Simulation summary

PET-OMat-S (machine-learned potential) run on SrPtGa3(100) surface in I4mm, #107, 6.5 Å slab finished: specific surface energy = 0.74 J m-2
PBEsol run on TiCuSn4(101) surface in P4/mcc, #124, 8.4 Å slab finished: specific surface energy = 0.78 J m-2
WC run on Tl2HgSiSe4(100) surface in I-42m, #121, 11.9 Å slab (remark: doubtful: it includes the strain energy of another functional's geometry) finished: specific surface energy = 0.17 J m-2
r2SCAN run on CaYIr in F-43m, (110) surface, 11.9 Å film finished: specific surface energy = 0.97 J m-2
rev-vdW-DF2 run on Na2Li2SrP2 in R-3m, (11-20) surface, 11.1 Å film (remark: doubtful: it includes the strain energy of another functional's geometry) finished: specific surface energy = 0.77 J m-2
SCAN+rVV10 run on Mg2Rh3In(110) surface in P4/mmm, #123, 6.6 Å slab (remark: doubtful: it includes the strain energy of another functional's geometry) finished: specific surface energy = 1.88 J m-2
optB88-vdW run on RuPt4Pd in P4/mmm, (110) surface, 7.7 Å film (remark: doubtful: it includes the strain energy of another functional's geometry) finished: specific surface energy = 2.24 J m-2
HSE06 run on Co5Ge3 in P63/mcm, (10-11) surface, 3.7 Å film (remark: doubtful: it includes the strain energy of another functional's geometry) finished: specific surface energy = 1.03 J m-2
PBEsol run on Fe3Si in P63/mmc, (0001) surface, 6.1 Å film finished: specific surface energy = 2.20 J m-2
PBEsol run on pyrite-type SiN2(001) surface, 4.4 Å slab finished: specific surface energy = 2.38 J m-2
MACE-MPA-0 (machine-learned potential) run on Y6Al2O(111) surface in Fm-3m, #225, 5.5 Å slab finished: specific surface energy = 0.94 J m-2
r2SCAN run on gallium monosulfide(010) surface in Pnnm, #58, 9.3 Å slab finished: specific surface energy = 1.11 J m-2
r²SCAN+SOC run on SrCa2Pd2(100) surface in P4/mbm, #127, 15.8 Å slab finished: specific surface energy = 0.67 J m-2
r2SCAN run on Ti3W3Al2(10-10) surface in R32, #155, 10.2 Å slab finished: specific surface energy = 2.38 J m-2
mBEEF run on Hf2Sn(001) surface in I4/mmm, #139, 14.4 Å slab finished: specific surface energy = 2.66 J m-2
BEEF-vdW run on In3Al2P4As(010) surface in Imm2, #44, 8.1 Å slab (remark: doubtful: it includes the strain energy of another functional's geometry) finished: specific surface energy = 0.73 J m-2